DFT results

Formula, Symmetry, System, Functional, Bulk modulus B0 [GPa]
Al6MoTi, #123, -, r2SCAN, 134
PRuTa, #62, no spin, r2SCAN, 285
Cr6CSb2N, Fm-3m, -, PBE, 151
CrN6P2Si, #15, -, r2SCAN, 226